Computed values

## rubidium copper chloride (Rb₂CuCl₅) [#107]
HSE06 results
calculated VBM–CBM gap: 1.11 eV

## Ag2Au2Zn7 [C2/m]
r2SCAN results
calculated VBM–CBM gap: 0.00 eV

## C₂₀H₁₄ClN [#2]
HSE06 results
calculated VBM–CBM gap: 3.74 eV

## Hf-Ir-Pd-In compound HfIrPdIn [#216]
r2SCAN results
calculated VBM–CBM gap: 0.00 eV